DFT results

When oxygen interstitial (O_i) in a-In-Ga-Zn-O with In:Ga:Zn = 2:1:1 (at a site where it rests at charge 0 as a peroxide ion, with O bonded to Ga at 1.87 Å, In at 2.22 Å, and O bonded to Zn at 2.12 Å, In at 2.13 Å, In at 2.50 Å) is calculated with HSE06 (remark: a learned potential made the glass; not checked against measurements, and a related check on crystals missed; one site in one model; includes a lasting rearrangement of the glass), the (−2/0) CTL above the VBM is 1.46 eV.

When (benzene)(1,3-cyclohexadiene)ruthenium adsorbed on a full inhibitor layer of bis(dimethylamino)dimethylsilane (bound by SiMe2(NMe2)2 + H* → SiC4H12N* + C2H7N; 2.1 per nm²) on a-SiO2 with a surface OH coverage of 4.1 per nm² (lateral cell area 1.45 nm², under 10 Pa of gas) is calculated with transition-state theory on optB88-vdW//r²SCAN+rVV10 (remark: not checked against measurements; one patch of a glass that a learned potential made; the slab has a lower form; with estimated vibrations), the log10 of the equilibrium fractional coverage by the intact molecule at 250 °C, ignoring reactions is -4.9.

When an O atom (bonded to 1 In and 3 Zn; 3.54 Å from the defect) at an O vacancy (charge +2; the missing O was bonded to 2 Ga and 1 Zn; nearest metals Zn at 1.8 Å, Ga at 2.2 Å, Ga at 2.3 Å, Zn at 2.9 Å and Zn at 3.4 Å) in amorphous InGaZnO4 is calculated with LAK on r²SCAN geometries (remark: such values missed their lab check; a learned potential made the glass), the electric quadrupole coupling constant C_Q of the O-17 nucleus is 3.05 MHz.

We ran LDA on PBEsol geometries on CuAl in amorphous form (melted and then quenched) (remark: a learned potential made the glass) and found that its electronic density of states at the Fermi energy is 0.28 states/(eV atom) and its energy above the C2/m crystal is 0.126 eV/atom.